formula & system & theory & remark & base-10 logarithm of the uptake rate on W(110) relative to SiO2 at 150 °C \\
\hline
bare W(110) vs. a-SiO2 (4.1 OH/nm²) & initial uptake of tricarbonyl(trimethylenemethane)ruthenium after the inhibitor aniline (100 Pa; a layer with a one-molecule gap in each cell wherever it stays), at 10 Pa precursor & transition-state theory on rev-vdW-DF2//r2SCAN+rVV10 (no better than guessing on published processes) & this method missed its lab check on sticking probabilities; first steps on ideal surfaces, not a film's selectivity; one patch of a glass that a learned potential made; the reference surface relaxed to a lower form; the slab has a lower form; this approach missed its lab check on selectivity; uptake on W(110) may be too high & 8.7 \\